Computed values

Crystal & Symmetry & System & Functional & Remark & Result \\
\hline
HfZr3STe7 & P3m1 & -1.6% biaxial strain in the (0001) plane & MVS & - & mean density of states in a window of roughly ±0.4 eV centred on E$_F$ 0.222 states/eV per atom \\
Al2 In1 N1 Sb2 & P3m1 & at the lattice parameters of InAl$_2$NAs$_2$ & r2SCAN meta-GGA & - & mean density of states in a window of roughly ±0.4 eV centred on E$_F$ 0.311 states/eV per atom \\
Ni3 Pt1 S6 & R$\bar{3}$ & R$\bar{3}$ chemical order, 12% hetero-pairs & SOGGA & - & mean density of states in a window of roughly ±0.4 eV centred on E$_F$ 0.578 states/eV per atom \\
As1 Hg2 Sb3 Sn2 & P1 & - & PBEsol+D3(BJ) & - & mean density of states in a window of roughly ±0.4 eV centred on E$_F$ 0.121 states/eV per atom \\
Nb11 Ti1 & Cmmm & ε_[100] = -3%, uniaxial & HISS & - & mean density of states in a window of roughly ±0.4 eV centred on E$_F$ 1.081 states/eV per atom \\
Al4 Ca1 Pt6 Sr1 & P6/mmm & at the lattice parameters of SrCaPt$_6$Ga$_4$ & HISS & doubtful & mean density of states in a window of roughly ±0.4 eV centred on E$_F$ 0.194 states/eV per atom \\
Pt2 Ta5 V1 & P$\bar{4}$m2 & moments aligned ferromagnetically & r2SCAN meta-GGA & - & mean density of states in a window of roughly ±0.4 eV centred on E$_F$ 0.827 states/eV per atom; spin polarization P close to the Fermi level 12.34 %; maximum site-projected spin moment 1.162 Bohr magnetons \\
CrIr & P4/mmm & - & PBEsol+SOC & - & mean density of states in a window of roughly ±0.4 eV centred on E$_F$ 1.049 states/eV per atom; maximum site-projected spin moment 0.687 Bohr magnetons; maximum absolute site-resolved orbital moment m$_{orb}$ 0.009 Bohr magnetons \\
Al1 Co2 Mo1 & Fm$\bar{3}$m & AFM ↑↑↓↓ & r2SCAN meta-GGA & - & mean density of states in a window of roughly ±0.4 eV centred on E$_F$ 0.583 states/eV per atom; maximum site-projected spin moment 1.496 Bohr magnetons; E − E(parallel-spin start) 99.56 meV per Co atom \\
Hf4S6SeTe & P3m1 & - & rev-vdW-DF2 & - & mean density of states in a window of roughly ±0.4 eV centred on E$_F$ 0.200 states/eV per atom \\
Ca1 Se4 Sr1 & P4/mmm & - & BEEF-vdW & - & mean density of states in a window of roughly ±0.4 eV centred on E$_F$ 0.371 states/eV per atom \\
Ca1 O3 Ta1 & I4/mcm & - & r2SCAN meta-GGA & - & mean density of states in a window of roughly ±0.4 eV centred on E$_F$ 0.297 states/eV per atom \\